When the unimolecular decomposition SnCl(NH2)3⁻ → Cl⁻ + Sn(NH2)3 in vacuum is calculated with ωB97M-V//ωB97X-D3(BJ) (remark: not checked against measurements), the ΔE_diss(0 K) is 1.17 eV. When Mo_Al in sapphire (Al2O3) (lowest-energy configuration for each charge state) is calculated with HSE06 (remark: the supercell may bias an open shell's anisotropy; not checked against measurements), the minimum eigenvalue of the elastic dipole tensor P(q = -1), electron chemical potential at the VBM (positive for a defect that expands the host) is 8.8 eV, the intermediate principal value of the force dipole tensor (elastic dipole, positive for dilation of the crystal) in the -1 charge state, EF at the valence band top is 22.3 eV and the most positive principal value of the elastic dipole tensor for charge state -1, Fermi level pinned at the VBM (positive for an expansive defect) is 22.3 eV. When the Al-terminated RuAl(100) slab with one Mo atom substituted for Al in its uppermost atomic plane is calculated with rev-vdW-DF2 (remark: magnetic, but relaxed without spin), the height of Mo relative to the top atomic plane of the clean surface is 0.03 angstrom, the off-centre displacement of the molybdenum atom is 0.03 angstrom, the nearest Mo–Ru separation is 2.45 angstrom, the nearest Mo–Al separation is 2.89 angstrom, the QTAIM charge of Mo is 0.39 e and the maximum host-atom displacement Δr_max is 0.08 angstrom. When a substitutional nitrogen impurity (N_O) in low-density (4.75 g cm⁻³) amorphous InGaZnO4 (charge +1, as N bonded to an O, with O bonded to Ga at 1.92 Å, Ga at 1.96 Å, Zn at 2.41 Å, and N bonded to Zn at 1.88 Å, Ga at 2.00 Å, In at 2.32 Å) is calculated with r2SCAN (remark: a learned potential made the glass), the O–N bond distance is 1.546 angstrom, the highest harmonic wavenumber of the defect with the host atoms frozen is 754 cm-1, the net charge on that O (Bader partitioning) is -0.94 e and the net charge on that N (Bader partitioning) is -0.87 e.